Simulation summary

Mg2Cd2HgTe5 (Imm2, no. 44), +0.8% biaxial strain in the (100) plane by DFT-HSE06 => calculated smallest direct gap 1.735 eV
Al2Te3 (Cc, no. 9), at 1.5 GPa by DFT-PBEsol => calculated smallest direct gap 1.308 eV [experimental value: Al2Te3 (hexagonal, P63mc) at ambient pressure: band gap = 2.2 eV]
Na3LuBr6 (R3, no. 146) by DFT-HSE06 => calculated smallest direct gap 5.639 eV
KHBr2 (I4/mcm, no. 140) by DFT-HSE06 => calculated smallest direct gap 5.725 eV
AgHg2AlTe4 (I-42m, no. 121) by LAK => calculated smallest direct gap 0.565 eV
Ti3Pt3Pb2Si (P3m1, no. 156) by DFT-PBEsol => calculated smallest direct gap 1.098 eV
ilmenite-type LiNbO3 (R-3), +2% biaxial strain in the (11-20) plane by MGGAC => calculated smallest direct gap 4.614 eV [experimental value: unstrained LiNbO3 (R3c): smallest direct gap = 3.8 eV (single crystal, optical absorption)]
Ca3Ta2O8 (C2/m), on the lattice of Ca3V2O8 by DFT-r2SCAN => calculated smallest direct gap 5.012 eV
Li4CaSb2 (R-3m, no. 166) by DFT-PBEsol => calculated smallest direct gap 1.594 eV
SrCu2O2 (I41/amd, no. 141) by DFT-HSE06 => calculated smallest direct gap 3.231 eV [experimental value: band gap = 3.3 eV (298 K)]
SrAg2S2 (I41/amd, no. 141), -2% uniaxial strain along [110] by M08-SO => calculated smallest direct gap 4.732 eV
zinc-blende ZnS (F-43m), -1% uniaxial strain along [001] by PBEsol+U+D3(BJ)-ATM => calculated smallest direct gap 2.353 eV [experimental value: unstrained ZnS (cubic, F-43m): band gap = 3.68 eV (298 K)]